Formula & Space group & Case & Theory & Remark & Result \\
\hline
AlNi & Pm-3m, No. 221 & biaxial tension, εxx = εyy, σzz = 0, z ⊥ (110) & RPBE & - & average in-plane true stress at 0.8% biaxial strain 2.28 GPa; average in-plane true stress at 2% biaxial strain 5.37 GPa; average in-plane true stress at 4% biaxial strain 9.58 GPa; average in-plane true stress at 6% biaxial strain 12.8 GPa; average in-plane true stress at 8% biaxial strain 15.0 GPa; average in-plane true stress at 10% biaxial strain 16.4 GPa \\
Al3Ti & I4/mmm, No. 139 & point defect Si_Al, lowest-energy inequivalent site & RPBE on r2SCAN geometries & not checked against measurements & solution energy of Si relative to bulk Si and bulk Al -0.17 eV \\
a-In–Ga–Zn–O with cation ratio In:Ga:Zn = 5:1:3 & - & O atom (bonded to 3 In and 1 Zn; 2.84 Å from the defect) at an O vacancy holding two H (charge 0; as two H on metals; the missing O was bonded to 2 In and 1 Zn; nearest metals In at 2.1 Å, In at 2.1 Å, Zn at 2.2 Å, In at 3.2 Å and Zn at 3.2 Å) & LAK on r2SCAN geometries & such values missed their lab check; a learned potential made the glass & oxygen-17 quadrupolar coupling C_Q -2.08 MHz \\
Er-doped wurtzite GaN with Er on 41.7% of cation sites & - & zero pressure, one Ga28Er20N48 SQS & DFT (PBEsol) & not checked against measurements & static dielectric constant in the c-plane, strain-clamped 11.88; ε33^S (static) 14.75 \\
clean NiSi(010) slab (Miller indices referred to the Pnma cell with b shortest) & - & Sn atom (in Cl2Sn; bonded to 2 Cl, and to Si of the surface) of reacted SnCl4 (split into Cl2Sn (on Ni and Si) and 2 × Cl (on Si)), θ = 0.89 nm⁻² & r2SCAN ΔSCF on r2SCAN+rVV10 geometries & not checked against measurements; the thin slab distorts; the surface is metastable, as it has a lower form; other products may be lower & tin 3d5/2 core-electron binding energy shift (ΔCEBE) from Sn bonded to 4 Cl in gaseous SnCl4, after addition of the work function of the surface without adsorbate -4.58 eV; initial-state contribution to ΔCEBE(Sn 3d5/2) w.r.t. Sn bonded to 4 Cl in an isolated SnCl4 molecule, with the work function φ of the adsorbate-free slab added -1.98 eV; screening contribution ΔE_scr to the Sn 3d5/2 XPS shift from Sn with 4 Cl nearest neighbours in SnCl4 vapour, after adding the surface's pre-adsorption work function -2.60 eV \\
bare W(110) surface & - & reaction HfCp(NMe2)3 → C11H22HfN3* + H* (by C-H scission; HfCp(NMe2)3 = (cyclopentadienyl)tris(dimethylamido)hafnium) at a full inhibitor layer of butyl(dimethylamino)dimethylsilane (bound by SiMe2(nBu)(NMe2) → SiC8H20N* + ½ H2; 2.0 per nm²), 1.48 nm² slab cell, gas phase at 10 Pa & transition-state theory on rev-vdW-DF2//r2SCAN+rVV10 & not checked against measurements; a product has no bond to the surface, and might desorb; with estimated vibrations & base-10 logarithm of the reverse rate coefficient in s⁻¹ at 250 °C 5.9 \\
a-InZnO (In:Zn = 1:3) & - & O atom (bonded to 2 In and 2 Zn at 1.98 to 2.29 Å), quenched structure 4, no defects & HSE06 on r2SCAN geometries & such values missed their lab check; a learned potential made the glass & oxygen-17 quadrupolar coupling C_Q 3.25 MHz \\
L10 CdPd & - & - & LAK & not checked against measurements & ρ₀λ product along a (constant mean free path approximation) 14.1 ×10⁻¹⁶ Ω m²; ρ₀λ product along c (constant mean free path approximation) 8.64 ×10⁻¹⁶ Ω m²; directionally averaged resistivity–mean free path product, constant-λ approximation 11.7 ×10⁻¹⁶ Ω m² \\
wurtzite ZnO & P63mc & vacancy of Zn next to interstitial H, charge +1, spin 1, about Cs symmetry, nucleus: O with 3 Zn at 1.93 Å and 1 H at 2.20 Å, 3.34 Å from the atom with the most spin & r2SCAN on HSE06 geometries & - & ¹⁷O quadrupole coupling constant 1.58 MHz; Voronoi spin population of the atom 0.097 electrons \\
low-density amorphous InGaZnO4 (5.24 g/cm³) & - & O atom (bonded to 1 In, 1 Ga and 1 Zn at 1.78 to 2.31 Å), quenched structure 4, no defects & HSE06 on r2SCAN geometries & such values missed their lab check; a learned potential made the glass & oxygen-17 quadrupolar coupling C_Q 5.33 MHz \\
TaCoSi & Pnma & r2SCAN structure, axes b < a < c & PBEsol + Boltzmann transport with a constant mean free path & the same calculation in r2SCAN missed its lab check; the mean Hall coefficient's sign depends on the scattering that is assumed & 295 K ordinary Hall coeff. (low field, B along a, − for electrons, + for holes) -11.4 ×10⁻¹⁰ m³/C; weak-field ordinary Hall coefficient at 295 K with the magnetic field along the b axis 14.9 ×10⁻¹⁰ m³/C; 295 K low-field ordinary Hall coefficient (B along c, electrons negative, holes positive) 19.4 ×10⁻¹⁰ m³/C; orientation-averaged normal Hall coefficient at 295 K (low field, negative for n-type conduction) 7.63 ×10⁻¹⁰ m³/C \\
CH3F adsorbed at the Al-terminated γ-TiAl(110) surface & - & - & r2SCAN+rVV10//rev-vdW-DF2 & the same calculation in rev-vdW-DF2 missed its lab check; the slab's lower magnetic state isn't used & adsorption energy (negative values indicate binding) -0.33 eV; E_f [CH4(g)/HF(g)/H2(g) reference] 0.87 eV \\
Ru(0001) surface covered by disordered RuO2 with 3.8 OH/nm² (Ru native-oxide model) & - & reaction O-H* + MoOF4 → O-MoOF3* + HF, 1.57 nm² surface unit cell & optB88-vdW//r2SCAN+rVV10 & not checked against measurements; its electronic state is in doubt; one patch of a glass that a learned potential made & energy change of reaction from isolated reactants to adsorbed products -1.06 eV; E(separated products) − E(separated reactants) -0.64 eV; overall reaction energy, separated reactants to separated products (annealed surface) -0.91 eV; by-product desorption energy 0.42 eV \\
bare Ru(10-10) surface & - & reaction SiMe3(NMe2) → SiMe3* + NMe2* (SiMe3(NMe2) = (dimethylamino)trimethylsilane), 0.92 nm² slab cell, gas phase at 10 Pa & transition-state theory on optB88-vdW//r2SCAN+rVV10 & r2SCAN+rVV10 missed its lab check on sticking probabilities; its electronic state is in doubt; r2SCAN+rVV10's magnetism here may be an artefact; with estimated vibrations & decadic logarithm of the rate coefficient in s⁻¹ for reaction out of the adsorbed state at 250 °C 1.6 \\
monoclinic (P21/c) HfO2 with Si on 6.25% of the cation sites & - & clamped to the polar phase's (001) plane at +2% biaxial strain, in its own lowest orientation, one quasi-random Hf30Si2O64 cell & DFT-LDA & not checked against measurements & min(apc, bpc, cpc) 5.047 Å; pseudocubic lattice parameter bpc, with apc ≤ bpc ≤ cpc 5.050 Å; pseudocubic long-axis length 5.311 Å \\
MoCp(NH) adsorbed on Mo/N-terminated β-Mo2N(001) & - & - & rev-vdW-DF2 & - & q_Bader(ads) -0.37 e; ΔWF on adsorption, 1.08 nm² per adsorbate -0.52 eV; highest harmonic vibrational frequency of the adsorbate 3386 cm^-1 \\
clean GaAs(001)-β2(2×4) & - & reaction Zn(CH3)2(g) → ZnCH3* + CH3* (dissociative adsorption; ZnCH3 goes to the As atom and CH3 to the Ga atom) at a threefold atom at the trench's edge and the dimer atom that it bears (bare Ga and bare As), surface cell area 2.55 nm² & r2SCAN+rVV10 & not checked against measurements & precursor-state adsorption energy before reaction (negative = bound) -0.49 eV; energy change on going from the separated reactants to the product -1.35 eV \\
atomic N adsorbed on amorphous SiO2 with 2.1 OSiMe3 and 2.1 OH per nm² & - & θ = 0.69 nm⁻² & r2SCAN+rVV10 & distant slab atoms move, so it may depend on the cell's size; one small patch, and a learned potential made the glass; the surface is metastable, as it has a lower form; at best metastable, as a reacted form is lower in r2SCAN+rVV10; a bond of the surface opens & shortest N-Si bond length between adsorbate and surface 1.77 Å; shortest N-O bond length between adsorbate and surface 1.37 Å; closest H···N hydrogen-bonding contact, surface O-H as donor 1.76 Å \\
Si2Ti & Fddd, No. 70 & point defect In_Ti, rich conditions defined by equilibrium with the elemental solids or by vacancy formation energies falling to zero, other intermetallic or compound phases disregarded & optB86b-vdW on r2SCAN geometries & not checked against measurements & defect formation energy of dissolved In, Ti-rich chemical potentials, bulk In reference 4.24 eV; defect formation energy of dissolved In, Si-rich chemical potentials, bulk In reference 2.59 eV \\
surface reaction MoO2I2* + B* ⟶ MoO2I* + BI* on the Mo(110) slab & - & - & harmonic transition-state theory on RPBE//rev-vdW-DF2 & - & log10(kf/s⁻¹) at 200 °C, per site at unit coverages 1.9; log10(kf/s⁻¹) at 300 °C, per site at unit coverages 3.8; log10(kf/s⁻¹) at 400 °C, per site at unit coverages 5.2 \\
initially bare m-HfO2(-111) after substitution of 0.8 O/nm² by 2 F per O removed & - & surface unit cell of 1.31 nm² & r2SCAN+rVV10 & - & back bonds broken per computational cell 0.0 \\
AlRu & Pm-3m, No. 221 & Ru randomly substituted for Al, concentration 6% on the aluminum sublattice, 2.8 per 100 sites overall & r2SCAN on PBEsol geometries & run without spin, though such a defect may be magnetic & Fermi-level DOS per atom 0.86 states/(eV atom) \\
Si(CH3)3* dissociation into Si(CH3)2* and CH3* on Ni(111) & - & - & harmonic transition-state theory on optB88-vdW//rev-vdW-DF2 & the same calculation in rev-vdW-DF2 missed its lab check on barriers & log10(kf/s⁻¹) at 200 °C 8.1; log10(kf/s⁻¹) at 300 °C 8.8; log10(kf/s⁻¹) at 400 °C 9.2; log₁₀(k_−1/s⁻¹), reverse step, per site with θ = 1 for each reacting adsorbate, T = 300 °C 7.6 \\
an intermediate of the gas-phase ligand exchange ScBr3 + Al(CH3)3 → Sc(CH3)Br2 + Al(CH3)2Br & - & singlet, with both the old and the new bonds & r2SCAN-D4//ωB97X-D3(BJ) & not checked against measurements & ΔH(298 K) relative to separated reactants -142.3 kJ mol⁻¹ \\